{"compound": "SnGe7Se8", "space_group": "Cm", "system": "-1% uniaxial strain along [100]", "method": "rev-vdW-DF2", "longest distance from Sn to its first shell of neighbours [Å]": 2.816, "mean transverse strain [%]": 0.303}
{"compound": "Sn2SSe", "space_group": "Amm2", "method": "rev-vdW-DF2", "longest distance from Sn to its first shell of neighbours [Å]": 2.976}
{"compound": "PtCu3Sn4", "space_group": "P2/m", "system": "+2% biaxial strain in the (010) plane", "method": "GGA-PBE", "longest distance from Sn to its first shell of neighbours [Å]": 2.792, "strain normal to the (010) plane [%]": -2.317}
{"compound": "ordered Sn0.5Ge0.5O2", "space_group": "Cmmm, orthorhombic", "system": "+0.8% uniaxial strain parallel to [100]", "method": "GGA-PBE", "longest distance from Sn to its first shell of neighbours [Å]": 2.112, "mean transverse strain [%]": -0.127}